Calculated properties

- a-In–Ga–Zn–O with cation ratio In:Ga:Zn = 1:3:6, O atom (of those within 4 Å) whose 1s level changes most at an O vacancy holding one H (charge -1; with two electrons trapped on metals): HSE06 ΔSCF on r²SCAN geometries (remark: not checked against measurements; a learned potential made the glass; without the cell's charged background, about 0.2 eV higher per unit of positive charge; some sites may ionize in a larger cell; some sites aren't minima in HSE06; some sites include a lasting rearrangement of the glass; most sites are probably less stable than at charge +1) mean O 1s binding energy of the 3 sites bound to 1 In, 1 Ga and 2 Zn minus that of all O atoms in the defect-free film -0.62 eV, O 1s core-level shift (CLS) averaged over the 5 sites with 4 Zn as bonded neighbours and referenced to the mean O binding energy in the defect-free film -0.64 eV
- uncovered (0001) face of ruthenium, O atom (bonded to C; one of 3 alike) of intact adsorbed Cr(CO)6, adsorbed at an areal density of 0.99/nm²: RPBE ΔSCF on r²SCAN+rVV10 geometries (remark: not checked against measurements; at best metastable, as a reacted form is lower; a charge-transfer final state, so the main line may lie higher) O 1s BE shift (after adding the work function of the surface without adsorbates, reference: O attached to C in Cr(CO)6 vapor) -2.10 eV
- amorphous oxide of Ga and Zn in the atomic ratio 2:1, O atom (neighbours Ga at 1.85 Å (which has 4 O), Ga at 1.92 Å (4 O), Zn at 1.95 Å (3 O); 1.98 Å from the defect) at an O vacancy (charge +2; the missing O was bonded to 2 Ga and 1 Zn; nearest metals Ga at 2.3 Å, Zn at 2.3 Å, Ga at 2.4 Å, Ga at 3.1 Å and Ga at 3.4 Å): LAK ΔSCF on r²SCAN geometries (remark: not checked against measurements; a learned potential made the glass; without the cell's charged background, about 0.2 eV higher per unit of positive charge) O 1s chemical shift in binding energy, referenced to the average of all O sites in the defect-free film 0.46 eV
- monoclinic ZrO2 (P21/c), Y on Zr's site next to interstitial H, charge 0, atom: O with 1 H at 0.98 Å, 2 Zr at 2.17 to 2.27 Å, 1 Y at 2.27 Å and 1 O at 2.58 Å, 1.0 Å from the defect: PBEsol ΔSCF on r²SCAN geometries (remark: such values missed their lab check) O 1s binding energy shift with respect to the corresponding site in the pristine bulk 1.91 eV, O 1s core-level binding energy shift relative to the average over O sites in the perfect crystal 1.69 eV
- bilayer of a-La2O3 on top of a-HfO2, O atom (bonded to 4 La at 2.37 to 2.52 Å; 2.7 Å from the defect's centre; 3.1 Å into the amorphous La2O3 from the interface) at an O vacancy (charge +1; spin moment 1 μB; 3.5 Å into the amorphous La2O3 from the interface) in a stack: r²SCAN ΔSCF on HSE06 geometries (remark: atoms' shifts narrowly missed their lab check; one small model of the interface; the mean of any spin-split line) O 1s binding energy shift relative to the average inside the defect-free amorphous La2O3 0.24 eV
- amorphous oxide of In and Zn in the atomic ratio 5:1, O atom (neighbours In at 2.06 Å (which has 6 O), In at 2.07 Å (6 O), In at 2.20 Å (6 O)), pristine, quenched model 3: HSE06 ΔSCF on r²SCAN geometries (remark: not checked against measurements; a learned potential made the glass) O 1s chemical shift in binding energy, referenced to the average of all O sites in the defect-free film -0.50 eV
- β-Ga2O3, complex of Ca replacing Ga and a H interstitial, charge 0, on the Ga site with 6 O at 1.94 to 2.07 Å, atom: O with 1 H at 1.01 Å, 2 Ga at 1.90 to 2.07 Å and 1 Ca at 2.32 Å, 1.0 Å from the defect: HSE06 ΔSCF on r²SCAN geometries (remark: such values missed their lab check) O 1s binding energy shift with respect to the corresponding site in the pristine bulk 1.66 eV, O 1s core-level binding energy shift relative to the average over O sites in the perfect crystal 1.43 eV
- amorphous HfO2 on amorphous Al2O3, O atom (bonded to 1 H at 0.96 Å and 2 Al at 1.89 to 1.99 Å; bonded to the added H; 2.6 Å into the amorphous Al2O3 from the interface) at interstitial H (charge +1; 1.9 Å into the amorphous Al2O3 from the interface) in a stack: HSE06 ΔSCF (remark: atoms' shifts narrowly missed their lab check; one small model of the interface) O 1s binding energy shift relative to the average inside the defect-free amorphous Al2O3 2.52 eV
- amorphous In-Ga-Zn oxide (In:Ga:Zn = 1:2:1), O atom (neighbours Ga at 1.84 Å (which has 4 O), Ga at 1.90 Å (5 O), In at 2.39 Å (5 O)), defect-free, quenched sample 6: LAK ΔSCF on r²SCAN geometries (remark: not checked against measurements; a learned potential made the glass) O 1s chemical shift in binding energy, referenced to the average of all O sites in the defect-free film -0.17 eV
- amorphous oxide of In and Zn in the atomic ratio 1:3, O atom (neighbours Zn at 2.01 Å (which has 4 O), Zn at 2.02 Å (4 O), In at 2.17 Å (5 O), In at 2.36 Å (5 O); 2.58 Å from the defect) at an O vacancy (charge +2; the missing O was bonded to 2 In and 2 Zn; nearest metals In at 2.4 Å, In at 2.5 Å, Zn at 2.5 Å, Zn at 2.9 Å and Zn at 2.9 Å): HSE06 ΔSCF on r²SCAN geometries (remark: not checked against measurements; a learned potential made the glass; without the cell's charged background, about 0.2 eV higher per unit of positive charge) O 1s chemical shift in binding energy, referenced to the average of all O sites in the defect-free film 0.56 eV
- monoclinic HfO2(001)/amorphous SiO2 stack, O atom (bonded to 4 Hf at 2.08 to 2.22 Å; 2.6 Å from the defect's centre; 2.4 Å into the monoclinic HfO2 from the interface) at an O vacancy (charge -2; 3.4 Å into the monoclinic HfO2 from the interface) in a stack: HSE06 ΔSCF (remark: atoms' shifts narrowly missed their lab check; one small model of the interface) O 1s core-level shift relative to the mean binding energy inside the defect-free monoclinic HfO2 -0.07 eV
- a-In–Ga–Zn–O with cation ratio In:Ga:Zn = 3:2:1, O atom (neighbours In at 2.09 Å (which has 5 O), In at 2.10 Å (5 O), In at 2.14 Å (6 O); 2.57 Å from the defect) at interstitial H (charge -1; as H on metal; nearest metals In at 1.8 Å, In at 2.2 Å, Ga at 3.0 Å, Zn at 3.6 Å and In at 3.7 Å): r²SCAN ΔSCF (remark: not checked against measurements; a learned potential made the glass; usually not the lowest form at this charge; includes a lasting rearrangement of the glass; without the cell's charged background, about 0.2 eV higher per unit of positive charge) O 1s chemical shift in binding energy, referenced to the average of all O sites in the defect-free film -0.77 eV